Calculated properties

Q: What does DD-PBE0 on r2SCAN geometries give for an additional potassium atom in the amorphous Ga2O3 matrix (charge q = +1, E_F − E_VBM = E_g/2, mean of the per-cell minimum-energy sites) (remark: not checked against measurements; a learned potential made the glass)?
A: The solution energy with a gas-phase K atom as reference is -3.96 eV.